We ran PBE on the point defect V_{Sn}[0] (site 1 of 4) in CaPbSn₂ (space group P2/m, no. 10) (24-atom cell) (remark: doubtful) and found that its N(E) within ~0.4 eV of EF is 0.504 states/eV per atom.

We ran PBEsol on Al substituting for Si in PtPdSi (space group I-4m2) (1 in 8) and found that its lattice parameter a is 4.013 Å, its lattice parameter c is 5.670 Å, its average distance from the dopant site to its 8 nearest neighbors is 2.496 Å and its change in average atomic volume is 0.380 %.

When the point defect Ga_{Si} (next to 3 Hf and 6 Rh) in Hf₃Rh₃Si₂Ge (space group P3, no. 143) (1 in 6) is calculated with r2SCAN+rVV10, the N(E) within ~0.4 eV of EF is 0.508 states/eV per atom.

When BiSb₃Se₆ (space group R3m, no. 160) is calculated with revPBE+D3(BJ) (remark: doubtful: it includes the strain energy of another functional's geometry), the formation energy from the elements is -0.31 eV per atom.

When the point defect V_{Ga}[0] in CuGaAl (space group F4̄3m, no. 216) (24-atom cell, from the pure elements) is calculated with PBEsol, the defect formation energy is 1.88 eV.

We ran PBE on the point defect V_{In}[0] (site 1 of 2) in InGaN₂ (space group P3m1, no. 156) (under +2.4% of biaxial strain in the (0001) plane (on the ordered crystal's own axes), 32-atom cell, from the pure elements) (remark: doubtful: it includes the strain energy of another functional's geometry) and found that its defect formation energy is 5.70 eV.

When the point defect Sn_{In} in In₂AsSb (space group P4̄m2, no. 115) (1 in 16) is calculated with PBE, the lattice parameter a is 4.548 Å, the lattice parameter c is 6.433 Å, the average distance from the dopant site to its 4 nearest neighbors is 2.799 Å and the change in average atomic volume is 0.695 %.

When a neutral O interstitial in marcasite-type RuAs2 (space group Pnnm) (24-atom cell, Ru-rich) is calculated with SCAN (remark: doubtful: it includes the strain energy of another functional's geometry), the defect formation energy is 0.55 eV.

When the point defect Te_{S} (4-fold site) in copper chromium disulfide (space group R3m, no. 160) (1 in 14) is calculated with PBEsol, the net spin magnetisation per cell is 21 μB and the maximum site-projected spin moment is 2.836 μB.

We ran PBEsol on a (112̄0) slab of RuCoNi (space group P3m1, no. 156) (5.1 Å film) and found that its N(E) within ~0.2 eV of EF is 1.690 states/eV per atom, its electron spin polarization in an energy window around EF is -19.10 % and its maximum site-projected spin moment is 1.711 μB.

When a thin film exposing the (010) face of NbV (about 14 Å thick ({110} on the underlying cubic axes), with Ti for the outermost V) is calculated with PBE, the average nearest-neighbour interatomic distance is 2.670 Å, the separation of the outermost nuclei along the surface normal is 11.68 Å and the distance from a substituted site to the nearest host atom in the film is 2.672 Å.

We ran PET-MAD-S 1.6+D3(BJ) (machine-learned potential) on WSeTe (space group P63mc) and found that its volume is 22.8 Å³ per atom.

When Ge6SnC (space group Cm) is calculated with PBEsol, the mean bond length at the Sn site for 4-fold coordination is 2.626 Å and the mean bond length at the C site for 4-fold coordination is 2.112 Å.

When a (001) slab of cubic silicon diphosphide (8.5 Å film) is calculated with PBE, the work function Φ is 4.97 eV.

We ran PBEsol on the point defect Mo_{Os} in orthorhombic osmium diboride (1 in 8) and found that its lattice parameter a is 2.879 Å, its unit-cell edge length b is 4.652 Å, its lattice parameter c is 4.074 Å, its average distance from the dopant site to its 8 nearest neighbors is 2.226 Å and its change in average atomic volume is -0.012 %.

When Fe₂Cu₄PtNi (space group Amm2, no. 38) is calculated with PBEsol, the total magnetic moment per atom is 0.83 Bohr magnetons per atom.

We ran PBE on a thin film exposing the (110) face of TiSnS₄ (about 8 Å thick (on the ordered crystal's own axes), with Te for the outermost S) and found that its E_vac − E_CBM is 5.44 eV.

When Hf₂ZrS₄Se₂ (space group C2/m, no. 12) is calculated with PBE+D3(BJ) (remark: doubtful), the me* is 0.53 m_0.

When the point defect P_{Si} (next to 4 Si) in SnSi₇ (space group P4̄3m, no. 215) (1 in 28) is calculated with PW91, the calculated E_gap (HOMO-LUMO) is 0.000 eV.

When a thin film exposing the (110) face of lithium zinc phosphide (about 14 Å thick, with Ag for the outermost Li) is calculated with PBE+D3(BJ), the ionization energy is 4.62 eV.

We ran r2SCAN on a (0001) slab of Mn₃Sn (space group P6₃/mmc, no. 194) (4.2 Å film) (remark: doubtful: it includes the strain energy of another functional's geometry) and found that its surface energy σ is 0.83 J/m².

When HfZrSe₄ (space group R3̄m, no. 166) is calculated with PBEsol, the calculated Eg is 0.00 eV.

We ran PBEsol on a (101̄0) slab of NiAs-type chromium monotelluride (space group P6₃/mmc, no. 194) (14.0 Å film) and found that its N(E) within ~0.2 eV of EF is 0.620 states/eV per atom, its electron spin polarization in an energy window around EF is 49.72 % and its maximum site-projected spin moment is 3.554 μB.

We ran PBEsol on the point defect Cuᵢ[0] in SrCuP (space group P6₃/mmc, no. 194) (24-atom cell) and found that its N(E) within ~0.4 eV of EF is 0.233 states/eV per atom.